Simulation summary

We ran rev-vdW-DF2 on C2H5 on Cu(111) (supercell area of 0.9 nm²) and found that its Φ(θ = 1.1 nm⁻²) is 4.61 eV, its q_Bader per adsorbate (average, 1.1 nm⁻²) is -0.25 e, its Φ(θ = 2.2 nm⁻²) is 4.35 eV, its q_Bader per adsorbate (average, 2.2 nm⁻²) is -0.26 e, its Φ(θ = 3.3 nm⁻²) is 4.14 eV and its q_Bader per adsorbate (average, 3.3 nm⁻²) is -0.27 e.